Simulation summary

DFT (r2SCAN) gives Sn at the Al position (next to 6 Al, 1 Pt and 7 Rh) in monoclinic Rh5PtAl6 (No. 12) (1 in 18) an energy of substitution of 2.2 eV.
hybrid DFT (HSE06) predicts that Os at the Fe position (next to 7 Fe, 3 Ni and 4 P) in triclinic Fe2NiP (No. 1) (1 in 16) (remark: doubtful: it includes the strain energy of another functional's geometry) has an energy of substitution of -0.2 eV.
DFT (r2SCAN) gives Pb substituting for Ti (site 2 of 2) in HfZrTi2N4 (P4mm) (1 in 8) an energy of substitution of 7.6 eV.
DFT (PBEsol) predicts that B at the Zn position in zinc metasilicate ilmenite (1 in 8) has an energy of substitution of 2.0 eV.
MS-B86bl predicts that S at the C position in Ta2GaC MAX phase (1 in 8) (remark: doubtful: it includes the strain energy of another functional's geometry) has an energy of substitution of 2.8 eV.
rVV10 predicts that Sb at the Te position (site 2 of 3) in monoclinic HfZrSeTe3 (No. 8) (1 in 18) has an energy of substitution of 1.3 eV.
DFT (r2SCAN) predicts that Zn at the Al position (next to 1 Ag, 6 Al and 5 Cu) in monoclinic Ag3Cu2Al5 (No. 8) (1 in 15) has an energy of substitution of -0.1 eV.
DFT (r2SCAN) predicts that vanadium at the Mn position in cubic TaMnCo2 (No. 225) (1 in 8) has an energy of substitution of 0.5 eV.
DFT (PBEsol) predicts that Ag substituting for Cd in Cu2CdGeSe4 (Pc) (1 in 4) has an energy of substitution of 0.9 eV.
PET-OMat-S+D3(BJ) (machine-learned potential) predicts that Cr at the Zn position (site 1 of 2) in 4H-zinc monosulfide (1 in 16) has an energy of substitution of 1.3 eV.
PET-OMat-S (machine-learned potential) gives Al at the Si position in tetragonal BeSiSb2 (No. 122) (1 in 8) an energy of substitution of -0.3 eV.
DFT (r2SCAN) gives Mg at the Ga position in Mo2GaC MAX phase (No. 194) (1 in 8) an energy of substitution of 0.4 eV.
PET-OMat-S (machine-learned potential) gives Ir at the Si position in C54 titanium disilicide (1 in 24) an energy of substitution of 0.5 eV.
r²SCAN+rVV10 predicts that Pb substituting for Sb (site 3 of 4) in Sb2S3 (P-1) (1 in 16) (remark: doubtful: it includes the strain energy of another functional's geometry) has an energy of substitution of 1.0 eV.
hybrid DFT (HSE06) gives Cu at the Ru position in tetragonal Ru2Al3 (No. 139) (1 in 10) an energy of substitution of 1.7 eV.
DFT (PBEsol) predicts that Pb substituting for Sn (next to 4 Si) in Sn3Ge3Si2 (Pmm2) (1 in 12) has an energy of substitution of 0.7 eV.
DFT (PBEsol) gives Cu at the Ti position in rhombohedral barium metatitanate (No. 160) (1 in 9) an energy of substitution of 10.1 eV.
DFT (r2SCAN) gives Pb at the Sn position in hexagonal BaAu2Sn (No. 194) (1 in 8) an energy of substitution of 0.3 eV.
r²SCAN+D3(BJ)-ATM predicts that Tl at the Hg position in monoclinic Ag2HgSnS2Te2 (No. 5) (1 in 4) (remark: doubtful: it includes the strain energy of another functional's geometry) has an energy of substitution of 0.3 eV.
DFT (r2SCAN) gives P at the Si position (site 2 of 9) in orthorhombic GeSi9C2 (No. 25) (1 in 36) an energy of substitution of -0.2 eV.
SevenNet-0 (machine-learned potential) predicts that Cd at the In position in tetragonal InAl4P2As3 (No. 119) (1 in 5) has an energy of substitution of 0.2 eV.
DFT (r2SCAN) gives Bi substituting for Ge in thortveitite-type Sc2Ge2O7 (C2/m) (1 in 6) an energy of substitution of 4.3 eV.
OFR2 predicts that Ta at the Nb position in hexagonal HfNbCS (No. 187) (1 in 8) (remark: doubtful: it includes the strain energy of another functional's geometry) has an energy of substitution of 0.2 eV.
MACE-MPA-0 (machine-learned potential) gives Tl at the Ge position in rhombohedral GST-124 (No. 160) (1 in 4) (remark: doubtful: it includes the strain energy of another functional's geometry) an energy of substitution of 0.1 eV.